Simulation summary

crystal, space group, case, theory, result, lab value
Sc2Pt3Sn (10-10) surface, "P-3m1, trigonal", slab thickness = 8.0 Å, vdW-DF3-opt2, electron work function 4.24 eV, -
HfO2, P42/nmc, "(101) surface, 5.8 Å film", PBEsol, calculated Eg 4.19 eV, bulk HfO2 (amorphous): band gap = 5.7 eV (electron energy loss spectroscopy)
Ca2MgGa3Al4, P-4m2, "neutral Mg-on-Ca antisite, 30-atom cell", LDA, "near-Fermi-level density of states (DOS, window half-width ≈ 0.4 eV) 0.314 states/eV per atom", -
CsNa2CuS2, "I4mm, tetragonal", "neutral sulfur vacancy defect (site 2 of 2), 30-atom simulation cell, with respect to the elemental phases", PBEsol, defect formation enthalpy ΔHf 3.63 eV, -